First-principles data

one-shot HSE06 on r2SCAN+rVV10 orbitals and geometries gives a t-HfO2 (101) slab in vacuum (P42/nmc, 2 cation layers) (indexing cell 3.6 Å × 3.6 Å × 5.2 Å, H2O uptake of 4 per 45 Å² per side) (remark: not checked against measurements; it may have no barrier to the lower form; sensitive to the arrangement of H; only metastable; the k-mesh can miss a band edge) an IP (average of both sides) of 6.68 eV, a mean electron affinity of the two faces of 0.99 eV and a calculated bandgap energy (counting any surface states) of 5.69 eV.